First-principles data

According to DD-RSH-CAM, gold in an interstitial position (Auᵢ) in ordered Hf₀.₅Zr₀.₅O₂ (P2₁) (atomically ordered alloy) (remark: a lower state may be missing; the carriers may be the host's own; a further charge may be stable; this method missed its lab check) has a lowest stable charge of -1 e.
According to harmonic transition-state theory on RPBE//rev-vdW-DF2, the reaction of 1,3-cyclohexadiene (chd*) to cyclo[CH₂CHCHCHCHCH]* + H* on CO-covered Rh(111) with 7.9 CO per nm² (1.01 nm² cell, chd: 1,3-cyclohexadiene) has a log10 of the backward rate constant in s⁻¹ (300 °C, per site at unit coverages) of 8.4.
At the LAK on r2SCAN geometries level, an O atom (bonded to 1 Ga and 2 Zn; 2.93 Å from the defect) at an O vacancy holding one H (charge +1; as H on metal; the missing O was bonded to 1 Ga and 2 Zn; nearest metals Zn at 2.0 Å, Ga at 2.1 Å, Zn at 2.3 Å, Ga at 2.9 Å and Ga at 3.2 Å) in a-GaZnO (Ga:Zn = 1:1) (remark: such values missed their lab check; a learned potential made the glass) shows a quadrupole coupling C_Q of ¹⁷O of 4.88 MHz.
At the r2SCAN ΔSCF on r2SCAN+rVV10 geometries level, an Al atom (bonded to O and 2 C, and to N of the surface) of intact adsorbed AlMe2(OiPr) on bare cubic TaN(100), distorted (coverage 0.65 per nm²) (remark: its lab check passed, but had no case like this; the thin slab distorts; the surface is metastable, as it has a lower form; the slab is probably too thin, so it may be 0.4 eV off; its calibration, in a metal, may not carry over) shows a core-level Al 2p3/2 binding energy (from the Fermi level, calibrated to one measured line) of 74.10 eV.
According to rev-vdW-DF2//r2SCAN+rVV10, the reaction Sc* + 3 F* + Ga(NMe2)3(g) → Sc vacancy + ScF2(NMe2)(g) + GaF(NMe2)2(g) at a top Sc atom (originally bonded to 6 F) on six-coordinated surface site of ScF₃(100) (lateral cell area of 1.62 nm²) (remark: r2SCAN+rVV10 missed its lab check on which materials etch; includes a rearrangement of the surface; the vacancy's form may be peculiar to r2SCAN+rVV10) has an overall reaction energy per atom removed of 4.81 eV.
According to harmonic transition-state theory on rev-vdW-DF2, the ligand-loss step in which adsorbed Al(N(CH₃)₂)(EtCp) sheds its N(CH₃)₂ ligand, which stays adsorbed, leaving Al(EtCp)*, on the RuAl(110) surface terminated by both Al and Ru (remark: this method missed its lab check on barriers; an adsorbate's ring lies on the surface, and has nearly left its metal) has a log10 of the forward rate constant in s⁻¹ (200 °C) of 3.8, a log10 of the forward rate constant in s⁻¹ (300 °C) of 5.6 and a log10 of the forward rate constant in s⁻¹ (400 °C) of 6.8.
According to DD-PBE0 on HSE06 geometries, Ta on Al's site in alpha-Al2O3 (R-3c) (charge 0, spin 1, about C3 symmetry, nucleus: Al with 6 O at 1.84 to 1.97 Å, 2.85 Å from the atom with the most spin, mean of 3 alike) has a quadrupole coupling eQVzz/h of ²⁷Al of -2.21 MHz and a net spin on the atom (in its Voronoi cell) of 0.006 electrons.
According to HISS, a substitutional fluorine impurity (F_O) in an amorphous oxide of In and Ga in the atomic ratio 1:1 (O position with first-shell Ga at 1.88, 1.90 Å and In at 2.18 Å in the undefected host, EF at the CB minimum, (1/2)F₂ and (1/2)O₂ as energy references) (remark: a learned potential made the glass; not checked against measurements; one site in one model; a lower form exists; may include the glass's own relaxation; it settled at another place or with other bonds) has a formation energy (charge +1) of -0.75 eV.
At the ωB97M-V/SMD//B3LYP-D4 level, the aqueous cleavage of the Si-Si bond of Si(OH)3-SiH2CH3 (a cluster model of carbon-doped silicon) by water (alt. to lowest path found, associative mechanism, pure H₂O, 3 additional explicit H₂O) (remark: this method missed its lab check) shows a Gibbs energy barrier at 25 °C (largest rise from the reactants or any minimum reached first) of 124.2 kJ/mol.
At the transition-state theory on HSE06-D3(BJ)//r2SCAN+rVV10 level, the etch step (*O)2SiF2 + HF(g) → (*O)SiF3 + *OH (HF breaking the Si-O back bond, with a neighbouring group of the surface as the proton's relay; once the site has reacted with 1 HF) on amorphous SiO2 with 1.4 free OH per nm² (at the Si that starts bonded to F at 1.58, F at 1.58, O at 1.59 and O at 1.60 Å, whose 1.60 Å bond breaks, 1.45 nm² cell) (remark: r2SCAN+rVV10 missed its lab check on barriers; in some methods the barrier is that of a needless saddle; one patch of a glass that a learned potential made; one site of one small amorphous model; other bonds change too; the surface is metastable, as it has a lower form) shows a log10 of the rate constant of crossing the barrier in s⁻¹ (from the adsorbed state, 25 °C) of -10.2 and a log10 of the rate constant of crossing the barrier in s⁻¹ (from the adsorbed state, 600 °C) of 5.0.
According to HSE06, bismuth incorporated on the calcium sublattice (Bi(Ca)) in calcium difluoride (CaF₂) (Fm3̄m) (remark: a further charge may be stable) has a lowest stable charge of -3 e.
According to HSE06, Cu on Si's site in 3C-SiC (F-43m) (3C polytype, charge +1, spin 1, about C3v symmetry, nucleus: C with 4 Si at 1.89 Å, 4.73 Å from the atom with the most spin, mean of 3 alike) has a principal ¹³C hyperfine value (smallest in size) of 2.07 MHz, a principal ¹³C hyperfine value (middle in size) of 2.09 MHz, a principal ¹³C hyperfine value (largest in size) of 6.95 MHz and a core-polarization part of the isotropic ¹³C hyperfine coupling of -1.62 MHz.
According to r2SCAN with half a core hole, the mean spectrum of 8 random O atoms in a-InZnO (In:Zn = 2:1) (undefected host, quenched structure no. 1, broadening width 1 eV, energies corrected to reproduce the experimental peak in ZnO) (remark: not checked against measurements; a learned potential made the glass) has a peak cross-section of the O K-edge absorption (1st of 2 peaks) of 0.89 Mb and a peak cross-section of the O K-edge absorption (2nd of 2 peaks) of 0.93 Mb.
According to spin-polarized r2SCAN+rVV10 on geometries relaxed without spin, a shorted capacitor of polar (Pca21) Hf0.5Zr0.5O2 (001) on Ti-ended TiN(111) and under Ta(110) (8 cation planes thick, ordered alloy, rock-salt TiN and bcc Ta strained to fit the film, abrupt single-domain model, polarization counted from cubic fluorite) (remark: not checked against measurements) has an energy difference between the polarities (polarized up minus down) of -0.27 J/m².
According to HSE06+D3(BJ)//r2SCAN+rVV10, Sn_4 cluster adsorbed on a freestanding MoS₂ monolayer with a top-side S vacancy concentration of 1/16 (most stable cluster geometry obtained, surface reaction not included) (remark: the same calculation in r2SCAN+rVV10 missed its lab check; the flat form isn't level) has a binding energy per atom against free atoms (positive if bound) of 3.30 eV.
At the r2SCAN+rVV10 level, GaN(10-10), with one OH on each top Ga and one H on each top N, after replacing 4.1 OH per nm² by Cl (0.99 nm² cell) shows a mean Bader charge (added Cl bonded to 1 Ga) of -0.62 e and a mean Cl-Ga bond length (added Cl bonded to 1 Ga) of 2.169 Å.